Simulation summary

LAK predicts that orthorhombic PtRu₂Pd₃Si₃ in Amm2, No. 38 has a density of states within about 0.4 eV of the Fermi level of 0.541 states/eV per atom.

PET-OMAD-S (machine-learned potential) predicts that trigonal Al₂GaP₃(112̄0) surface in P3m1, No. 156 (t_film = 9.6 Å) has a surface energy of 1.0 J/m².

WC gives bcc Hg(001) surface (t_film = 7.6 Å) (remark: doubtful: the gap is so narrow that the bands may be crossed or inverted) a computed smallest direct gap of 0.538 eV.

In the lab, ZrO2 (tetragonal, P42/nmc) shows a smallest direct gap of 5.87 eV (film, nanostructure, 5 nm layers in Al2O3 nanolaminate, Al2O3 absorption subtracted, optical transmission and reflection). HSE06@PBE predicts that t-ZrO₂(100) surface (t_film = 3.6 Å) has a computed smallest direct gap of 5.526 eV.

DFT-LDA gives NiClI in R3m (remark: without LO-TO splitting) a top optical phonon of 233 cm⁻¹.

DFT (PBE) predicts that monoclinic Sn₂SiGeS₈ in C2, No. 5 (remark: doubtful) has a mean electron mass of 0.45 electron masses.

MACE-MPA-0+D3(BJ) (machine-learned potential) gives monoclinic SnGeSb₄Te₈ in Cm, No. 8 a shear modulus (Hill average) of 16.39 GPa and a Young's modulus (Hill average) of 43.35 GPa.

DFT (PBEsol) predicts that orthorhombic Ni₂FeMn in Pmmm, No. 47 (remark: not the ground state) has an energy of formation of 0.0 eV per atom.

PET-OMat-S (machine-learned potential) gives a neutral vacancy on the Hf sublattice (V_Hf) in orthorhombic HfPbO₃ in Pbam, No. 55 (vs. pure elements, 40 atoms/cell) a defect formation energy of 13.8 eV.

PBEsol+D3 gives cubic SrB₆(311) surface in Pm3̄m, No. 221 (t_film = 5.0 Å) (remark: doubtful: it includes the strain energy of another functional's geometry) a surface energy of 2.6 J/m².

r2SCAN meta-GGA predicts that neutral antisite Rh on the Si sublattice (Rh_Si) (5-fold site) in tetragonal RhLaSi₃ in I4mm, No. 107 (vs. pure elements, 25 atoms/cell) (remark: doubtful: a label or description may not fit the structure that was computed) has a defect formation energy of -0.5 eV.

DFT (PBEsol) predicts that Ga substituting for Ge (Ga_Ge) (next to 3 Ge and 1 Sn) in hexagonal SnGe₃ in P6₃mc, No. 186 (with 16.7% gallium) has a density of states within about 0.4 eV of the Fermi level of 0.277 states/eV per atom.

DFT (PBEsol) predicts that monoclinic In₄GaB₃Al₂Sb₁₀ in C2, No. 5 has an energy of formation of 0.2 eV per atom.

DFT-LDA predicts that a freestanding sheet of Sn₂SSe (remark: doubtful) has an electron affinity of 3.8 eV.

In the lab, Ag3AsS3 (R3c) shows a = 10.76, c = 8.66 Å (proustite) and a density of 5.5 g/cm³ (proustite). DFT (PBEsol) predicts that Ag3AsS3 in R3c has a lattice constant a of 10.63 Å, a lattice constant c of 8.776 Å, a density of 5.737 g/cm³, a mean distance to the nearest neighbour of 2.349 Å and a mean distance from As to its 3 nearest neighbours of 2.301 Å.

DFT (PBEsol) predicts that rhombohedral HfBaO₂(112̄0) surface in R3m, No. 160 (t_film = 7.3 Å) has a mean distance to the nearest neighbour of 2.110 Å, a distance between the film's outermost nuclei of 6.388 Å and a shortest distance between two atoms of 1.910 Å.

PET-OMat-S (machine-learned potential) gives a freestanding sheet of monoclinic SnTaS₄ in P2/m, No. 10 (1 monolayer) (remark: doubtful: it includes the strain energy of another functional's geometry) an energy of formation of -0.7 eV per atom.

DFT (PBE) predicts that a neutral vacancy on the Au sublattice (V_Au) (site 3 of 3) in trigonal Sn₆CoAu₅ in P3̄m1, No. 164 (supercell size: 36 atoms) has a density of states within about 0.4 eV of the Fermi level of 0.458 states/eV per atom.

MACE-MPA-0 (machine-learned potential) predicts that Au4CuAgSn6 in P3m1 has a bulk modulus of 66 GPa.

revPBE gives a neutral vacancy on the Ga sublattice (V_Ga) in CaF2-type Ga₂Pt (Pt-rich case, periodic cell with 24 atoms) (remark: doubtful: it includes the strain energy of another functional's geometry) a defect formation energy of 0.3 eV.

optB88-vdW predicts that a neutral vacancy on the Hf sublattice (V_Hf) (next to 3 C and 3 N) in rhombohedral Hf₄CN₃ in R3̄m, No. 166 (vs. pure elements, 32 atoms/cell) (remark: doubtful: it includes the strain energy of another functional's geometry) has a defect formation energy of 4.6 eV.

DFT (PBEsol) predicts that tetragonal HfGeSi₂O₈ in I4̄m2, No. 119 has a volume of 10 Å³ per atom.

DFT (PBEsol) predicts that neutral antisite Si on the Sn sublattice (Si_Sn) in monoclinic SnSi₇ in Pm, No. 6 (-1% biaxial strain in the (001) plane ({10-10} of the parent hexagonal lattice), 32-atom supercell) has a mean outward shift of the defect site's first shell of neighbours of -0.177 Å and a largest shift of a host atom of 0.179 Å.

DFT (PBEsol) gives HfZrTiGeO8 in P2 a mean electronic relative permittivity of 4.832 and a long-wavelength refractive index (mean over directions) of 2.198.